Computed values

## Ni₂Ga₂Ge in C2/m
r²SCAN results
density of states within about 0.4 eV of the Fermi level: 0.289 states/eV per atom